Simulation summary

Ga2Se3TeZn (P1), temperature: 300 K by r2SCAN+rVV10 => lattice thermal conductivity (a) 7.0 W/(m K), lattice thermal conductivity (b) 6.9 W/(m K), lattice thermal conductivity (c) 8.4 W/(m K)
AlF3 (Im-3), holes by HSE06 + spin-orbit coupling (remark: The holes are so heavy that they may hop rather than move in bands, which the calculation assumes) => Seebeck coefficient at 900 K (doping 1e+18 per cm³) 903 μV/K, Seebeck coefficient at 900 K (doping 1e+19 per cm³) 705 μV/K, Seebeck coefficient at 900 K (doping 1e+20 per cm³) 507 μV/K, Seebeck coefficient at 900 K (doping 1e+21 per cm³) 308 μV/K
LiN3 (C2/m), electrons in the conduction band by r2SCAN + spin-orbit coupling => Seebeck coefficient at 900 K (doping 1e+18 per cm³) -800 μV/K, Seebeck coefficient at 900 K (doping 1e+19 per cm³) -602 μV/K, Seebeck coefficient at 900 K (doping 1e+20 per cm³) -406 μV/K, Seebeck coefficient at 900 K (doping 1e+21 per cm³) -224 μV/K
Rb3As (P63/mmc) by r2SCAN + spin-orbit coupling (remark: The undoped crystal's own electrons and holes change the coefficient by 10 μV/K or more up to 10¹⁹ per cm³ at 300 K, up to 10²⁰ at 600 K and up to 10²¹ at 900 K, and the second set's often at heavier doping and lower temperature too. Those values, of which some even have their sign reversed, hang on the gap, and on giving electrons and holes the same relaxation time. r2SCAN usually makes a gap too narrow. HSE06 gives these bands a gap of 0.39 eV) => undoped Seebeck coefficient (a, 300 K) -239 μV/K, undoped Seebeck coefficient (a, 600 K) -146 μV/K, undoped Seebeck coefficient (a, 900 K) -126 μV/K, undoped Seebeck coefficient (c, 300 K) -272 μV/K, undoped Seebeck coefficient (c, 600 K) -148 μV/K, undoped Seebeck coefficient (c, 900 K) -128 μV/K
HfP2S6 (R3) by HSE06 hybrid DFT => electronic permittivity 5.47, refractive index 2.34, birefringence 0.419, reflectance below the gap 0.161, electronic polarisability 29.9 Å³ per formula unit
LaAlTe2 (Pm) by HSE06 hybrid DFT => electronic permittivity 14.9, refractive index 3.86, birefringence 0.825, reflectance below the gap 0.346, electronic polarisability 23.0 Å³ per formula unit
CaMg2O8P2 (P-3) by r2SCAN meta-GGA => rms displacement at 298 K (O, c) 0.113 Å, rms displacement at 298 K (O, perpendicular to c) 0.113 Å
Gd5In3O (I4/mcm) by r2SCAN meta-GGA => mean phonon frequency (Gd) 90 cm-1, mean phonon frequency (In) 99 cm-1, mean phonon frequency (O) 353 cm-1